PET-MAD-S 1.6 (machine-learned potential) run on BiInAg9Au (Amm2, #38) finished: elastic Debye temperature θD = 171.1 K
WC run on rock-salt rubidium fluoride (001) surface, 8.4 Å thick film finished: CBM depth below vacuum = 0.8 eV
LAK run on NbZrC2 (R-3m, #166), neutral Zr monovacancy, vs. pure elements, 28 atoms/cell (remark: doubtful: it includes the strain energy of another functional's geometry) finished: E_f = 6.1 eV
DFT (PBEsol) run on ordered Ge0.5Si0.5O2 (100) surface (Pmn2_1, #31), 8.4 Å thick film finished: surface energy σ = 2.3 J/m2
DFT (PBEsol) run on Al2NiPt (100) surface (I4/mmm, #139), 6.2 Å thick film finished: surface energy σ = 1.5 J/m2
DFT (PBE) run on ordered Ge0.5Si2Sn0.5C2 (P3m1, #156) finished: cell length a = 3.299 Å, cell length c = 14.19 Å
DFT (PBEsol) run on L11 AgPt (R-3m, #166), neutral Pt-on-Ag antisite defect, calculated in a cell of 32 atoms (remark: doubtful) finished: DOS within ~0.4 eV of EF = 0.552 states/eV per atom
rev-vdW-DF2 run on PdTaNbS6 (Cm), sheet, 1 layer finished: cleavage energy = 0.4 J/m2
DFT (PBEsol) run on RuCoNi2 (Cm) finished: cell length a = 4.397 Å, lattice constant b = 2.539 Å, cell length c = 8.218 Å, D_calc = 10.21 g/cm^3, mean nearest-neighbour distance = 2.470 Å, mean bond length at the Ru site for 12-fold coordination = 2.539 Å
MACE-MPA-0 (machine-learned potential) run on ZrO2 (Pca21) finished: ΔEf = -3.5 eV/atom; vs lab value: ZrO2 (phase not stated): formation enthalpy = -258.2 kcal/mol (298 K)
DFT (PBEsol) run on ZrSiC2 (R3m, #160), neutral Si monovacancy, calculated in a cell of 28 atoms (remark: doubtful: the moment doesn't fit the electron count, so bands are partly filled on this k-mesh) finished: total spin moment ms of the cell = 2.183 μB, largest local spin magnetic moment μ_spin = 0.195 μB
DFT (PBEsol) run on ordered Sc0.5In0.5N (R-3m, #166), C dopant on a N site (next to 6 In), 25% C doping finished: cell length a = 3.232 Å, cell length c = 32.23 Å, doped-site bond distance d_avg, averaged over the 6 nearest neighbours = 2.374 Å, lattice volume change on a per-atom basis = 2.281 %